α-CuN3: calculated and measured properties

Static dielectric constant: calculated: RPBE 3.18; B3LYP 3.28 | lab: 9.3
Formation energy: calculated: BEEF-vdW 0.608 eV/atom; DFT-PBEsol 0.523 eV/atom; hybrid DFT (HSE06) 0.617 eV/atom; HSEsol 0.574 eV/atom; DFT-PBE 0.583 eV/atom; DFT (LDA) 0.345 eV/atom; PBE0 0.621 eV/atom; r²SCANh 0.609 eV/atom; optB86b-vdW 0.527 eV/atom; rev-vdW-DF2 0.543 eV/atom; DFT (r2SCAN) 0.598 eV/atom; SCAN 0.609 eV/atom; rVV10 0.546 eV/atom; vdW-DF3-opt2 0.512 eV/atom | lab: 281.2 kJ/mol, or 0.7286 eV/atom (formation enthalpy); 279.07 kJ/mol, or 0.72309 eV/atom (formation enthalpy); 281 kJ/mol, or 0.728 eV/atom (formation enthalpy); 66.7 kcal/mol, or 0.723 eV/atom (formation enthalpy, 298 K, azide)
Lattice constant c: calculated: LAK 5.818 Å | lab: 5.59 Å (tetragonal, 298 K)
Band gap: calculated: DFT (r2SCAN) 1.39 eV; LAK, on the r²SCAN structure 1.47 eV; SCAN 1.29 eV; DFT-PBE 2.07 eV; PBE0 4.10 eV; rev-vdW-DF2 1.30 eV; revPBE 2.61 eV; DFT (LDA) 0.71 eV; hybrid DFT (HSE06) 3.39 eV; revPBE+D3 1.12 eV; r²SCAN with spin-orbit coupling, on the r²SCAN structure 1.37 eV; LAK 1.68 eV; revTPSS 1.03 eV; GLLB-SC, on the r²SCAN structure 2.80 eV | lab: 4.17 eV
Lattice constant a: calculated: LAK 8.675 Å | lab: 8.65 Å; 8.653 Å; 8.67 Å